Q: What does rev-vdW-DF2 give for the reaction Ru(C6H6)(chd)* + O* → Ru(C6H6)* + cyclo[CH(O)CH2CH2CHCHCH]* on Ru(10-15) (chd: 1,3-cyclohexadiene) (remark: this method puts whole depositions too far uphill)?
A: The reaction energy (each species adsorbed separately) is -0.80 eV.

Q: What does optB88-vdW//r²SCAN+rVV10 give for the reaction Mo(CO)6 → Mo(CO)6* (between the inhibitors) at a full inhibitor layer of C6H6 (bound by C6H6 → C6H5* + ½ H2; 2.6 per nm²) on bare Mo(110) surface (surface cell area 1.54 nm²) (remark: not checked against measurements; the inhibitors move aside, over an unknown barrier)?
A: The reaction energy (from the separated reactants to the adsorbed products) is -2.37 eV.